r2SCAN+rVV10 gives Ca4ZnO5 (I4) a ΔHf of -2.9 eV/atom.

r2SCAN meta-GGA gives the SrLaMgRuO6 (10-1) surface (Pc) a surface formation energy of 1.5 J/m2.

r2SCAN meta-GGA predicts that La3NbO7 (Cmcm) has a net magnetic moment μ of 0.0 μB per atom.

r2SCAN meta-GGA predicts that the Fe2TiGa (311) surface (Fm-3m) has a vacuum work function of 3.8 eV.

r2SCAN+rVV10 predicts that the (111) surface of Ba3LaS4 (P2/c) has a surface formation energy of 0.7 J/m2.

r2SCAN+U gives NiTi5Nb18O36 (P3) a mean atomic volume of 13 Å³ per atom.

r2SCAN meta-GGA predicts that Sc36In18BN18 (P3m1) (no spin) has a ΔHf of -1.2 eV/atom.

r2SCAN meta-GGA predicts that Y10Pb4C3 (I4/mmm) has a volumetric mass density of 6.89 g/cm3, a formation energy with respect to competing phases of 0 meV atom⁻¹, a cohesive energy of 5.17 eV/atom and a N(EF) of 0.38 per eV per atom.

r2SCAN meta-GGA gives Ta11Al4 (P2/m) a mean atomic volume of 17 Å³ per atom.

HSE06 hybrid DFT gives Sm2MnRhO6 (P21/c) (remark: 4f levels left out) a computed energy band gap of 2.1 eV.

r2SCAN meta-GGA predicts that the Sc2SeS2 (001) surface (C2/m) has a surface formation energy of 0.7 J/m2.

r2SCAN meta-GGA predicts that the point defect H_i in MoZn7 (Fm-3m) has a binding energy of a single interstitial H atom of -0.37 eV, a V(host + one H atom) − V(host) of 5.3 Å3 and a change in total magnetic moment of the cell on adding one H atom of 0.00 μ_B.